Computed values

Crystal; Case; Method; Remark; Result
gas-phase dissociation Hf(iPr)Cl3 → HfCl3 + iPr; -; B2GP-PLYP-D3(BJ)//ωB97X-D3(BJ); not checked against measurements; BDE at 0 K 3.08 eV
clean (100) surface of TiN; "reaction MoCl5 → MoCl5* (between the inhibitors) at a full inhibitor layer of benzotriazole (bound by benzotriazole → C6H4N3* + ½ H2; 5.0 per nm²), less one molecule per cell,, 1.78 nm² slab cell, gas phase at 10 Pa"; transition-state theory on optB88-vdW//r2SCAN+rVV10; "not checked against measurements; from a constrained structure, not a true saddle; its electronic state is in doubt; the adsorbed precursor is ionized, so this holds only at about one per cell; the product can fall back, so it assumes a further step that takes 1 s; the top may be a constrained point on the way into the layer; with estimated vibrations"; "log10(net TOF / s⁻¹) at 250 °C, without competing reactions -6.0; log10(net TOF / s⁻¹) at 400 °C, without competing reactions -7.0; log10(net TOF / s⁻¹) at 550 °C, without competing reactions -8.4"
monoclinic ZrO2; F_O–V_O complex, charge 0, spin 1/2, on the O site with 4 Zr at a mean 2.21 Å and the O site with 3 Zr at a mean 2.09 Å, about C1 symmetry, nucleus: Zr with 6 O at 2.06 to 2.26 Å, 3.34 Å from the atom with the most spin; PBEsol on HSE06 geometries; "hardly checked against measurements for such a metal; the orbital term is left out, and may be large; the isotropic part lacks core polarization"; anisotropic component (A∥ − A_iso)/2 of the ⁹¹Zr hyperfine tensor -3.53 MHz
the intermediate in the aqueous cleavage of the Si-O bond of Si(CH3)(OH)2-OSi(OH)3 (a cluster model of a low-k organosilicate) by water; "3 further explicit waters, in pure water, associative path; at this point: adduct"; B3LYP-D4/C-PCM; -; r(Si–O_leaving) 1.830 Å